First-principles data

When Sn3Ge4SeTe6 [No. 160] is calculated with r²SCAN, the a is 4.271 angstrom and the unit-cell parameter c is 78.55 angstrom. We ran HSE on PbCdSnS3 [No. 156] and found that its a is 4.072 angstrom, its unit-cell parameter c is 9.928 angstrom, its density is 6.227 g cm⁻³, its mean NN distance is 2.839 angstrom and its shortest interatomic contact is 2.753 angstrom. When Au3In [Pm-3m] is calculated with r²SCAN, the a is 4.192 angstrom. When Ca5In2 [No. 15] is calculated with r²SCAN (remark: doubtful: a label or description may not fit the structure that was computed), the a is 10.77 angstrom. When Hf2TiN2O3 [No. 38] is calculated with GGA-PBEsol, the a is 10.40 angstrom, the cell length b is 3.930 angstrom and the unit-cell parameter c is 10.19 angstrom. When NbTi5C6 [No. 164] is calculated with r²SCAN, the a is 3.083 angstrom and the unit-cell parameter c is 15.07 angstrom. We ran r2SCAN+rVV10 on a Ga substitutional on Sn in Sn2As2Se5 [No. 164] (sublattice concentration 1/8) and found that its a is 3.935 angstrom, its unit-cell parameter c is 16.27 angstrom, its mean distance between the dopant and its 6 nearest neighbours is 2.885 angstrom and its volume change per atom is -1.336 %. When MnFe2Ni [No. 187] is calculated with r²SCAN, the a is 2.590 angstrom and the unit-cell parameter c is 8.436 angstrom. We ran r²SCAN on a vanadium substitutional on W in TaW2 [No. 139] (sublattice concentration 1/18) and found that its a is 3.192 angstrom, its unit-cell parameter c is 9.646 angstrom, its mean distance between the dopant and its 8 nearest neighbours is 2.751 angstrom and its volume change per atom is -0.497 %. When a Eu substitutional on Sr (next to 16 In) in Sr2AuIn7 [No. 35] (sublattice concentration 1/6) is calculated with GGA-PBEsol, the a is 6.564 angstrom, the cell length b is 6.570 angstrom, the unit-cell parameter c is 12.41 angstrom, the mean distance between the dopant and its 16 nearest neighbours is 3.746 angstrom and the volume change per atom is -0.554 %. When MnNi2Zn [No. 225] is calculated with GGA-PBEsol, the a is 5.687 angstrom. We ran r²SCAN on a Zn substitutional on Hg in beta-HgS (6.25% Zn-doped) and found that its a is 5.893 angstrom, its mean distance between the dopant and its 4 nearest neighbours is 2.358 angstrom and its volume change per atom is -1.808 %. When a Ge substitutional on As (site 4 of 5) in ordered In0.75Ga0.25As [No. 38] (sublattice concentration 1/16) is calculated with r²SCAN, the a is 4.207 angstrom, the cell length b is 16.97 angstrom, the unit-cell parameter c is 12.11 angstrom, the mean distance between the dopant and its 4 nearest neighbours is 2.607 angstrom and the volume change per atom is 0.083 %. We ran r²SCAN on In substituting for Al in Sr3TiAl2O9 [P-3m1] (1 in 6) and found that its a is 5.482 angstrom, its unit-cell parameter c is 6.722 angstrom, its mean distance between the dopant and its 6 nearest neighbours is 2.083 angstrom and its volume change per atom is 3.506 %. We ran r²SCAN on an Y substitutional on In in Cu3Au-type Pt3In (12.5% Y-doped) and found that its a is 4.030 angstrom, its mean distance between the dopant and its 12 nearest neighbours is 2.878 angstrom and its volume change per atom is 0.818 %. We ran r²SCAN on K2PbHgCl6 [No. 146] and found that its a is 7.533 angstrom and its unit-cell parameter c is 18.78 angstrom. We ran r²SCAN on an O substitutional on H (site 1 of 2) in CsMgH3 [No. 166] (11.1% O-doped) and found that its a is 6.227 angstrom, its unit-cell parameter c is 22.26 angstrom, its mean distance between the dopant and its 2 nearest neighbours is 1.956 angstrom and its volume change per atom is 0.628 %. We ran r²SCAN on a Cu substitutional on Ni in NiGe [No. 129] (sublattice concentration 1/16) and found that its a is 3.303 angstrom, its unit-cell parameter c is 4.787 angstrom, its mean distance between the dopant and its 10 nearest neighbours is 2.602 angstrom and its volume change per atom is 0.788 %. When a W substitutional on Ta (3-fold site) in Ta4AlC3 MAX phase (12.5% W-doped) is calculated with r²SCAN, the a is 3.122 angstrom, the unit-cell parameter c is 24.02 angstrom, the mean distance between the dopant and its 3 nearest neighbours is 2.098 angstrom and the volume change per atom is -0.809 %. We ran r²SCAN on ScCu4Ga3O8 [No. 10] and found that its a is 5.246 angstrom, its cell length b is 3.030 angstrom and its unit-cell parameter c is 11.42 angstrom. When a Cl substitutional on C (site 2 of 5) in SiC [No. 156] (sublattice concentration 1/20) is calculated with r²SCAN, the a is 3.111 angstrom, the unit-cell parameter c is 12.71 angstrom and the volume change per atom is 3.112 %. When a Ge substitutional on In (next to 2 In and 10 Sr) in Sr7In3O2 [No. 10] (sublattice concentration 1/6) is calculated with r²SCAN, the a is 5.122 angstrom, the cell length b is 5.227 angstrom, the unit-cell parameter c is 12.84 angstrom, the mean distance between the dopant and its 12 nearest neighbours is 3.565 angstrom and the volume change per atom is -1.778 %. When Al2S2Se [No. 109] is calculated with HSE, the a is 6.867 angstrom and the unit-cell parameter c is 10.47 angstrom. We ran r²SCAN on Pt on a lattice site (12-fold site) in beta-W (sublattice concentration 1/32) and found that its a is 5.048 angstrom, its mean distance between the dopant and its 12 nearest neighbours is 2.829 angstrom and its volume change per atom is -0.378 %.